First-principles data

Formula & System & Theory & Result \\
\hline
transition state for the gas-phase protolysis reaction Ga(C$_2$H$_5$)$_2$(OH) + H$_2$O → Ga(C$_2$H$_5$)(OH)$_2$ + C$_2$H$_6$ & reaction path with 2S+1 = 1 & ωB97X-D3(BJ) & Ga-C distance (breaking bond) 2.18 Å; Ga-C Mayer bond order (breaking bond) 0.56; H-O distance (breaking bond) 1.24 Å; H-O Mayer bond order (breaking bond) 0.46; Ga-O distance (forming bond) 1.99 Å; Ga-O Mayer bond order (forming bond) 0.60 \\
pre-reaction complex of the gas-phase ligand exchange Ga(CH$_3$)$_3$ + SiCl(CH$_3$)$_3$ → Ga(CH$_3$)$_2$Cl + Si(CH$_3$)$_4$ & calculated as a singlet & ωB97X-D3(BJ) & Ga-C distance (bond that the reaction breaks) 1.98 Å; Ga-C Mayer bond order (bond that the reaction breaks) 1.02; Si-Cl distance (bond that the reaction breaks) 2.11 Å; Si-Cl Mayer bond order (bond that the reaction breaks) 0.96; Ga-Cl distance (bond that the reaction forms) 2.73 Å; Ga-Cl Mayer bond order (bond that the reaction forms) 0.18 \\